Within r²SCAN+D3(BJ), the (100) surface of Al3P2As (I-4m2) (3.9 Å film) is found to have an E_vac − E_CBM of 3.7 eV. the Mg3ZnSe4(11-20) surface (R-3m, No. 166) (5.7 Å slab) was studied in DFT (PBEsol), where its mean NN distance equals 2.595 Å, its extent of the slab's atomic coordinates along the surface normal equals 3.945 Å and its minimum nearest-neighbour distance equals 2.525 Å. the WTiC2(11-20) surface (R-3m, No. 166) (9.1 Å slab) was studied in RPBE, where its electronic density of states near the Fermi level (within about 0.2 eV) equals 0.367 states/eV per atom. Ti substituting for Zr in ZrTe (P-6m2) (25% Ti) was studied in DFT (PBEsol), where its electronic density of states near the Fermi level (within about 0.4 eV) equals 0.337 states/eV per atom.